{"compound": "gaseous Si(vinyl)Cl3⁻", "system": "doublet, anion of: trichloro(vinyl)silane", "method": "ωB97X-D3(BJ)", "minimum Hirshfeld atomic spin population ρs(Cl)": 0.05, "highest Hirshfeld atomic spin density on any Cl atom": 0.18}
{"compound": "CoSi2", "space_group": "Fm-3m", "system": "Si vacancy", "method": "RPBE + dilute-defect thermodynamics", "remark": "not checked against measurements", "effective defect formation energy in the stoichiometric compound at low temperature [eV]": 1.97}
{"compound": "adsorption system of SbH3 on hydroxylated Al2O3(0001) (α phase), 15.3 bridging OH nm^-2", "system": "coverage 0.73 per nm², intact", "method": "r2SCAN+rVV10", "shortest nonbonded Sb···O distance between adsorbate Sb and surface O [Å]": 2.96, "maximum change in Sb–H bond length upon adsorption [Å]": 0.019}
{"compound": "hexagonal La2O3", "space_group": "P-3m1", "system": "vacancy of La, charge 0, spin 1/2, about C1 symmetry, nucleus: La with 8 O at 2.32 to 2.91 Å, 2.84 Å from the atom with the most spin", "method": "r2SCAN on HSE06 geometries", "remark": "a lower, rearranged state exists; the state is in doubt; the isotropic part lacks core polarization", "isotropic hyperfine constant a_iso of ¹³⁹La [MHz]": -14.7, "¹³⁹La dipolar hyperfine term A_dip (A∥ = A_iso + 2A_dip) [MHz]": -1.96}